{"compound": "W3MoTe8", "space_group": "Pm", "system": "+2% biaxial strain in the (001) plane", "method": "PBE+D3(BJ)", "longest W bond length in the first coordination shell [Å]": 2.908, "strain component in the direction normal to (001) [%]": -2.118}
{"compound": "ZrWGa6", "space_group": "C2/m", "system": "-2% biaxial strain in the (010) plane", "method": "GGA-PBE", "longest W bond length in the first coordination shell [Å]": 2.935, "strain component in the direction normal to (010) [%]": 1.789}
{"compound": "NbWO₄", "space_group": "Cmmm", "method": "DFT-LDA", "longest W bond length in the first coordination shell [Å]": 2.026}
{"compound": "ordered W₀.₈₇₅Mo₀.₁₂₅", "space_group": "C2/m", "system": "-2.4% (001) biaxial strain", "method": "r²SCAN", "longest W bond length in the first coordination shell [Å]": 2.795, "strain component in the direction normal to (001) [%]": 2.159}
{"compound": "CoWP", "space_group": "Pnma", "system": "-1.5% biaxial strain in the (001) plane", "method": "GGA-PBE", "longest W bond length in the first coordination shell [Å]": 3.055, "strain component in the direction normal to (001) [%]": 1.342}
{"compound": "ordered WS₁.₅Te₀.₅", "space_group": "Imm2", "system": "-1.2% (010) biaxial strain", "method": "PBE+D3(BJ)", "longest W bond length in the first coordination shell [Å]": 2.716, "strain component in the direction normal to (010) [%]": 0.470}
{"compound": "IrWO₅", "space_group": "Amm2", "system": "-0.8% (001) biaxial strain", "method": "GGA-PBE", "longest W bond length in the first coordination shell [Å]": 2.062, "strain component in the direction normal to (001) [%]": 0.323}
{"compound": "TaWN₂", "space_group": "Pmm2", "method": "r²SCAN", "longest W bond length in the first coordination shell [Å]": 2.212}
{"compound": "WTiSi₂", "space_group": "Imm2", "system": "uniaxial strain ∥ [001]: -0.5%", "method": "GGA-PBEsol", "longest W bond length in the first coordination shell [Å]": 3.089, "mean strain normal to the load axis [%]": 0.122}
{"compound": "ordered W₀.₅Mo₀.₅S₁.₅Se₀.₅", "space_group": "Cm", "system": "-2% (100) biaxial strain", "method": "PBE+D3(BJ)", "longest W bond length in the first coordination shell [Å]": 2.518, "strain component in the direction normal to (100) [%]": 0.702}
{"compound": "Li₂NiW₂O₈", "space_group": "P1̄", "method": "GGA-PBE", "longest W bond length in the first coordination shell [Å]": 2.289}
{"compound": "ordered W₀.₅Mo₀.₅", "space_group": "Cmmm", "system": "+2% (010) biaxial strain", "method": "GGA-PBE", "longest W bond length in the first coordination shell [Å]": 2.804, "strain component in the direction normal to (010) [%]": -1.775}
{"compound": "W3GeSi5", "space_group": "Cm", "system": "+1.5% uniaxial strain along [010]", "method": "r²SCAN", "longest W bond length in the first coordination shell [Å]": 2.680, "mean strain normal to the load axis [%]": -0.192}
{"compound": "WVO4", "space_group": "Pmma", "method": "GGA-PBE", "longest W bond length in the first coordination shell [Å]": 1.992}
{"compound": "Ta₄WTiC₆", "space_group": "C2/m", "system": "-2.4% (100) biaxial strain", "method": "r²SCAN", "longest W bond length in the first coordination shell [Å]": 2.224, "strain component in the direction normal to (100) [%]": 1.771}
{"compound": "VW₃", "space_group": "Cmmm", "method": "GGA-PBEsol", "longest W bond length in the first coordination shell [Å]": 3.153}
{"compound": "ordered Hf₀.₅Ti₀.₅WMo", "space_group": "Imm2", "system": "-2% (001) biaxial strain", "method": "GGA-PBEsol", "longest W bond length in the first coordination shell [Å]": 2.636, "strain component in the direction normal to (001) [%]": 2.279}
{"compound": "ordered WS₁.₂₅Te₀.₇₅", "space_group": "Pm", "system": "under an applied pressure of 1 GPa", "method": "PBE+D3(BJ)", "longest W bond length in the first coordination shell [Å]": 2.715, "ΔV/V_0 [%]": -1.866}
{"compound": "TiWO5", "space_group": "Amm2", "method": "GGA-PBEsol", "longest W bond length in the first coordination shell [Å]": 2.002}
{"compound": "TaW", "space_group": "Cmmm", "system": "uniaxial strain ∥ [010]: +3%", "method": "GGA-PBE", "longest W bond length in the first coordination shell [Å]": 2.871, "mean strain normal to the load axis [%]": -0.918}
{"compound": "ordered W₀.₅Mo₀.₅SSe", "space_group": "Pm", "system": "-3% (001) biaxial strain", "method": "PBE+D3(BJ)", "longest W bond length in the first coordination shell [Å]": 2.520, "strain component in the direction normal to (001) [%]": 1.660}
{"compound": "WMo3S8", "space_group": "Pmm2", "system": "+2.4% biaxial strain in the (010) plane", "method": "PBE+D3(BJ)", "longest W bond length in the first coordination shell [Å]": 2.421, "strain component in the direction normal to (010) [%]": -0.776}
{"compound": "YW₆P₄Cl₄", "space_group": "P1̄", "system": "uniaxial strain ∥ [010]: -0.8%", "method": "GGA-PBE", "longest W bond length in the first coordination shell [Å]": 3.086, "mean strain normal to the load axis [%]": 0.114}
{"compound": "WMo₂", "space_group": "Fmmm", "system": "uniaxial strain ∥ [001]: +1%", "method": "GGA-PBEsol", "longest W bond length in the first coordination shell [Å]": 2.740, "mean strain normal to the load axis [%]": -0.309}